Simulation summary

- Ni$_{3}$VO$_{5}$ (P2$_{1}$/m, no. 11): r2SCAN+U magnetic moment per atom 0.00 μB/atom